trigonal Nb4BCTe2 (P-3m1, #164) by DFT (PBEsol) -> formation energy -0.52 eV per atom
PbGeO2, ultrathin sheet by r2SCAN meta-GGA -> electron affinity 2.08 eV
Cu2InGaO4 (P-3m1) by DFT (PBE) -> lowest optical phonon at the zone centre (negative if imaginary) 47.39 cm⁻¹
trigonal Zn2HgS2Se (P3m1, #156) by Stillinger-Weber (force field) -> volume 22.6 Å³ per atom
tetragonal Nb3HfS8 (P4/mmm, #123), under 5 GPa by DFT (PBEsol) -> volume 17.5 Å³ per atom
monoclinic Al2ScLuO6 (P21/c, #14) by SevenNet-0+D3(BJ) (machine-learned potential) (remark: without LO-TO splitting) -> highest zone-center phonon 803 cm⁻¹
tetragonal HgZnS2 (P-4m2, #115) by PBEsol+D3(BJ) -> computed smallest direct gap 0.572 eV
SnSi3Ge4 (Cm), +1.5% biaxial strain in the (100) plane, other dimensions held by r2SCAN meta-GGA -> computed band gap 0.00 eV